Crystal  Space group  Case  Theory  Result
B2 ScRu  Pm-3m  (110) surface, film thickness 6.7 Å  GGA-PBE  electronic DOS in a window of about ±0.2 eV centered on the Fermi energy 1.145 states/eV per atom
ScInO3  R-3  neutral Sc vacancy, 40-atom cell, from the pure elements  GGA-PBEsol  formation enthalpy 13.74 eV